Computed values

With r²SCAN+U, we obtain for FeSO3 [Pnma] an average iron spin moment with its induced spin polarisation included of 4 μB.

Calculations on CaEu(CN₂)Br₂ [Cm] with r²SCAN yield a magnetic moment of 1.0 μ_B/atom.

Calculations on CaLaMg₄Ir₂ [Amm2] with r²SCAN yield a perceptual lightness L* of 76, a CIE a* of 2, a CIE 1976 b* coordinate of -2 and a CIELAB chroma C* of 3.

With r²SCAN, we obtain for Ta4Co5Sb5 [I-4] a C11 of 278 GPa, a C12 of 100 GPa, a C13 of 96.5 GPa, a C33 of 296 GPa, a C44 of 86.0 GPa and a C66 of 84.6 GPa.